With hybrid DFT (HSE06), we obtain for AgCdF3 (space group R3c) a calculated minimum direct energy gap of 3.13 eV.

With DFT (r2SCAN), we obtain for GaAsO$_4$ (space group #121) a calculated minimum direct energy gap of 3.55 eV.

Calculations on ScP$_2$O$_6$F (space group #122) with DFT (r2SCAN) yield a calculated minimum direct energy gap of 5.81 eV.

With hybrid DFT (HSE06), we obtain for BaH$_2$SI$_2$ (space group #62) a calculated minimum direct energy gap of 4.28 eV and a calculated E$_g$^SOC of 4.00 eV.

With hybrid DFT (HSE06), we obtain for LiSr2MnH6 (space group R-3m) a calculated minimum direct energy gap of 3.25 eV.

Calculations on Al4P2S3 (space group Cmc21) with hybrid DFT (HSE06) yield a calculated minimum direct energy gap of 3.91 eV, a mass density of 2.26 g/cm^3 and an energy above the convex hull of competing phases of 14 meV/atom.

Calculations on the thallium silver magnesium telluride TlAgMg$_2$Te$_3$ (space group #156) with DFT (r2SCAN) yield a calculated minimum direct energy gap of 1.07 eV.

With hybrid DFT (HSE06), we obtain for Rb2BiInBr6 (space group I4/m) a calculated minimum direct energy gap of 1.28 eV.

Calculations on Rb2Te5 (space group C2/m) with hybrid DFT (HSE06) yield a calculated minimum direct energy gap of 1.09 eV.

With hybrid DFT (HSE06), we obtain for RbBe2F5 (space group P321) a calculated minimum direct energy gap of 9.53 eV.

Calculations on the strontium copper phosphide SrCuP (space group #194) with hybrid DFT (HSE06) yield a calculated minimum direct energy gap of 1.07 eV.

Calculations on Hg$_3$(BF$_4$)F (space group #82) with hybrid DFT (HSE06) yield a calculated minimum direct energy gap of 3.05 eV.